First-principles data

NiAs-type NbS (P63/mmc), -0.75% uniaxial strain along [11-20] by optB88-vdW -> average DOS within approximately ±0.2 eV of the Fermi level 0.706 states/eV per atom, mean magnitude of the group velocity on the Fermi surface 4.975 10⁵ m/s, E(ε) − E(0) 0.435 meV per atom, longitudinal stress in uniaxial tension (+) or compression (−) -1.275 GPa
Cs2Cu2ZrTe4 (P1) by PET-OMAD-S (machine-learned potential) -> mean atomic volume 33.4 Å^3/atom
LiAu4 (Immm) by DFT (PBEsol) -> formation enthalpy -0.24 eV atom⁻¹
B1 potassium bromide, +1.5% uniaxial strain along [111] by HSE06 hybrid DFT -> calculated minimum direct band gap 5.514 eV; vs experimental value: unstrained KBr (rock salt, Fm-3m): band gap = 7.4 eV (mostly low-temperature values)
GdOH (R-3m) by DFT (PBEsol) -> frequency of the lowest Γ-point optical mode (negative values denote imaginary frequencies) 97.30 cm-1
AgCNSe (Pnnm), on the lattice of AgCNS by DD-r²SCANH -> calculated Eg 3.91 eV
Mg2ZnCdO4 (P1), Cm order by r2SCAN meta-GGA -> mass per unit volume 5.777 g/cc, average nearest-neighbour interatomic distance 2.116 Å
CaFeIrGe2 (F222), F222 order by HSE06 hybrid DFT -> average DOS within approximately ±0.4 eV of the Fermi level 0.280 states/eV per atom, spin polarisation near the Fermi level 18.53 %, highest spin moment of any atom 3.095 μB
SrCa2MoN4 (Pmn2_1), at 2 GPa by PET-MAD-S 1.6 (machine-learned potential) -> mean atomic volume 16.9 Å^3/atom
niobium tetrafluoride (I4/mmm), +1% biaxial strain in the (001) plane by rVV10 -> average DOS within approximately ±0.2 eV of the Fermi level 0.628 states/eV per atom, E(ε) − E(0) 2.222 meV per atom, half-trace of the in-plane stress tensor (compression negative) 2.730 GPa
HfSHCl (R3m) by mTASK -> CBM effective mass 1.15 mₑ
LaAuGa2Al4 (P4/mmm) by MACE-MPA-0 (machine-learned potential) -> Voigt–Reuss–Hill shear modulus 45.62 GPa, VRH Young's modulus 116.9 GPa, elastic stiffness constant C11 142.7 GPa, elastic stiffness constant C12 46.31 GPa, elastic stiffness constant C13 73.32 GPa, elastic stiffness constant C33 135.1 GPa
C17H22B10 (P-1), at 0.5 GPa by TASK (remark: doubtful) -> CBM effective mass 5.82 mₑ
WSn2S4Se2 (P3m1) by BEEF-vdW -> formation enthalpy -0.23 eV atom⁻¹
Sc3SiSe2 (C2/c) by r2SCAN meta-GGA -> formation enthalpy -1.56 eV atom⁻¹
Ba8Cu3Au3Zn2 (Fmm2), Fmm2 order with 25% unlike pairs by r²SCAN+SOC (remark: doubtful: it includes the strain energy of another functional's geometry) -> formation enthalpy -0.34 eV atom⁻¹